[HSE06-D3(BJ)] NH2-functionalized (101) face of α-cristobalite SiO2 (4.9 groups/nm²), band of the free N-H stretch of weakly hydrogen-bonded NH2 bonded to Hf and Si (one mode per cell) at the reacting site after the step N-H* + HfCl4 → N-HfCl3* + HCl, cell area 1.6 nm² (remark: one of several forms of this termination; the product may have lower forms): mean bond length ⟨r⟩ of the stretching bonds = 1.014 Å